DFT results

When the tetragonal NbTiO$_{4}$(100) surface [I-4m2] (3.9 Å thick) is calculated with PBE, the DOS within ~0.2 eV of E$_{F}$ is 0.444 states/eV per atom.

When the trigonal In$_{3}$P$_{2}$As(11-20) surface [P3m1] (6.3 Å thick) is calculated with HSE06@PBE, the calculated energy band gap is 1.09 eV.

Experimentally, CdSnP2 (chalcopyrite, I-42d) has an electron affinity of 4.41 eV. We ran PBE+D3(BJ) on the rhombohedral CdSnP$_{2}$(11-20) surface [R3m] (8.5 Å thick) and found that its electron affinity χ is 4.50 eV.

When the rhombohedral Al$_{4}$C$_{3}$(11-20) surface [R-3m] (8.4 Å thick) is calculated with r2SCAN, the electron affinity χ is 3.69 eV.